Simulation summary

Task: estimate the r²SCAN result for LaN2OV in P1, no. 1.
Answer: mean La Bader volume 17.4 Å^3, mean V Bader volume 6.8 Å^3, mean O Bader volume 11.6 Å^3 and mean N Bader volume 12.3 Å^3

Task: estimate the r²SCAN result for Au2Cu3Ni in Cmmm, no. 65.
Answer: mean Ni Bader volume 11.8 Å^3, mean Cu Bader volume 11.0 Å^3 and mean Au Bader volume 17.6 Å^3

Q: What does r²SCAN give for Ba2Pd6GaBi in C2/m?
A: The mean Ba Bader volume is 27.4 Å^3, the mean Pd Bader volume is 22.7 Å^3, the mean Ga Bader volume is 15.8 Å^3 and the mean Bi Bader volume is 28.8 Å^3.

Task: estimate the r²SCAN result for ordered Ba1.5Sr0.5Ge in Ibam, no. 72.
Answer: mean Ba Bader volume 34.7 Å^3, mean Sr Bader volume 22.6 Å^3 and mean Ge Bader volume 54.8 Å^3

Task: estimate the r²SCAN+rVV10 result for C28H22N4O2 in P-1, no. 2.
Answer: mean C Bader volume 10.5 Å^3, mean H Bader volume 6.1 Å^3, mean O Bader volume 17.4 Å^3 and mean N Bader volume 13.7 Å^3

Q: What does r²SCAN give for Pa in Fm-3m?
A: The mean Pa Bader volume is 25.1 Å^3.

Task: estimate the r²SCAN result for IrLaP in I41md, no. 109.
Answer: mean La Bader volume 20.1 Å^3, mean Ir Bader volume 22.9 Å^3 and mean P Bader volume 19.0 Å^3

Task: estimate the r²SCAN result for Hf2Fe in Fd-3m.
Answer: mean Hf Bader volume 17.5 Å^3 and mean Fe Bader volume 19.7 Å^3

Q: What does r²SCAN give for Cm2AuP2O in C2/m, no. 12?
A: The average QTAIM atomic volume of Cm is 18.7 Å^3, the mean Au Bader volume is 23.2 Å^3, the mean P Bader volume is 22.1 Å^3 and the mean O Bader volume is 12.6 Å^3.

Task: estimate the r²SCAN+rVV10 result for Ba9Bi3N2 in P-3m1, no. 164.
Answer: mean Ba Bader volume 31.3 Å^3, mean Bi Bader volume 59.5 Å^3 and mean N Bader volume 18.2 Å^3

Task: estimate the r²SCAN result for AsLaPt in P63/mmc, no. 194.
Answer: mean La Bader volume 20.9 Å^3, mean Pt Bader volume 24.6 Å^3 and mean As Bader volume 22.2 Å^3

Q: What does r²SCAN+rVV10 give for I8K3Li3Mg in R-3m, no. 166?
A: The mean K Bader volume is 22.3 Å^3, the mean Li Bader volume is 4.4 Å^3, the mean Mg Bader volume is 6.8 Å^3 and the mean I Bader volume is 53.6 Å^3.